compound	symmetry	system	theory	result
Cu2ThO4	I41/a	ion: O, by: vacancy, directions: 3	a search for hops corrected in HSE06 (with a learned potential, which alone relaxed some or all structures)	O vacancy migration barrier for 3D diffusion (HSE06) 0.51 eV
CsLaTe₄ (1 1 3)	P4/nbm	-	DFT (r2SCAN)	γ_surf 0.3 J/m2
GaGe₃	I4̄2d	-	r2SCAN+rVV10	density 5.24 g/cm³; energy above the convex hull of competing phases 90 meV atom⁻¹; cohesive energy per atom 3.71 eV atom⁻¹; DOS(EF) 0.46 per eV per atom
Ba₈NiPt₇Si₈	R3	-	DFT (r2SCAN)	average vacancy-set energy 2.10 eV
Ti₇MoN₈	P4̄3m	-	DFT (r2SCAN)	E_form -1.7 eV atom⁻¹
Zr2NiP2	P63/mmc	-	DFT (r2SCAN)	magnetic moment per atom 0.0 μB per atom
Pt₄Si (1 1 6)	I4₁/amd	-	DFT (r2SCAN)	γ_surf 1.6 J/m2
GaHf₃N₂ (101̄2)	P6₃/mmc	-	DFT (r2SCAN)	work function φ 3.5 eV
Mg₂Hf₅O₁₂	P1	-	DFT (r2SCAN)	incompressibility 195 GPa
Ba₄SrGe₃	I4/mcm	-	DFT-PBEsol	E_form -0.6 eV atom⁻¹
Mg₂InAl₃Te₄Se₄ (1 2 0)	P2	-	r2SCAN+rVV10	γ_surf 0.6 J/m2
Zr₂Nb₂C₃As	P6₃/mmc	-	DFT (r2SCAN)	energy above the convex hull of competing phases 74 meV atom⁻¹; cohesive energy per atom 7.09 eV atom⁻¹; DOS(EF) 0.47 per eV per atom
Ca2HfTiO6	P21/c	-	r2SCAN+U	incompressibility 179 GPa
Ba₅Pt₂Ga₂O₅	I4/mmm	-	DFT-PBEsol	magnetic moment per atom 0.0 μB per atom
L12 TiCo₃ (1 1 1)	-	slab: large	DFT (r2SCAN)	r²SCAN adsorption energy of H -0.90 eV; r²SCAN adsorption energy of N -1.07 eV; difference in adsorption energies (H minus N) at the r²SCAN level 0.18 eV
CuMg₂GaTe₄	I4̄2m	-	r2SCAN+rVV10	calculated energy band gap 1.3 eV
BaPdPtIn2	P4/nmm	-	DFT (r2SCAN)	atomic volume 25 Å3/atom
Sn3O4F4	P21/c	-	r2SCAN+rVV10	atomic volume 13 Å3/atom
TaNiIn	F4̄3m	-	DFT (r2SCAN)	E_form -0.1 eV atom⁻¹
CaScGe	P4/nmm	-	DFT (r2SCAN)	largest site-resolved magnetic moment 0.47 μB; Js 0.16 T; absolute DOS spin polarization at EF 98 %; energetic preference for ferromagnetism over the lowest-lying alternative ordering 5 meV per magnetic atom
Ti₈Si₃N₁₀ (0001)	R3m	-	DFT (r2SCAN)	γ_surf 0.0 J/m2
MoO₃	Fdd2	-	DFT (r2SCAN)	incompressibility 31 GPa
MnZn₁₅Ge₁₆As₂₄P₈	P1	-	HSEsol	density 5.09 g/cm³; energy above the convex hull of competing phases 5 meV atom⁻¹
BaZr₁₂C₉O₆	Cmcm	-	DFT (r2SCAN)	density 5.82 g/cm³; energy above the convex hull of competing phases 49 meV atom⁻¹; cohesive energy per atom 7.44 eV atom⁻¹; DOS(EF) 0.09 per eV per atom
AgZn₆AlTe₂S₆	Cm	-	the study of doping limits (r2SCAN, against HSE06's band edges)	Fermi-level limit for hole doping, measured upward from the top of the valence band 1.01 eV; n-type Fermi-level limit below EC 1.14 eV; lower of the n-type and p-type doping limits 1.01 eV
PtAlF₇	P2₁/c	-	hybrid DFT (HSE06)	calculated energy band gap 3.0 eV
Cs3C8	R-3m	-	r2SCAN+rVV10	atomic volume 30 Å3/atom
rock-salt BaO	Fm-3m	-	hybrid DFT (HSE06)	magnetic moment per atom 0.0 μB per atom
Tl₂ThTe₃ (0001)	P6₃/mcm	another termination	r2SCAN+rVV10	γ_surf 0.3 J/m2
CaLaTaO₄F₂	P1̄	-	DFT (r2SCAN)	magnetic moment per atom 0.0 μB per atom
Ba₈MgMn₂Pd₈Zn	P2/m	-	r2SCAN+rVV10	atomic volume 33 Å3/atom
CaMn(BO3)2	R-3	-	hybrid DFT (HSE06)	atomic volume 10 Å3/atom